Simulation summary

- CrAlSe3 [Cmc21], 2D slab, 2 ML: r2SCAN+rVV10 valence band maximum below the vacuum level 6.08 eV
- Cs2GeF2Cl4 [I4/mmm], (100) surface, 14.0 Å film: DFT-LDA valence band maximum below the vacuum level 6.82 eV
- ordered Mg0.2Cd0.8Se(100) surface [I-4], film 9.6 angstroms in thickness: HISS valence band maximum below the vacuum level 6.40 eV
- CoCl3 [P-31m], sheet, 4 layers: rVV10 valence band maximum below the vacuum level 6.69 eV
- In2PAs [Pmc21], (010) surface, 7.3 Å film: HSE valence band maximum below the vacuum level 5.29 eV
- arsenopyrite-type FeAsSe(010) surface, film 14.5 angstroms in thickness: r2SCAN+rVV10 valence band maximum below the vacuum level 4.77 eV
- FrInO2(110) surface [I-42d], film 15.7 angstroms in thickness: HSE valence band maximum below the vacuum level 5.25 eV
- Ba2NH (barium nitride hydride) [P-3m1], (11-20) surface, film 5.8 angstroms in thickness: r²SCAN valence band maximum below the vacuum level 1.88 eV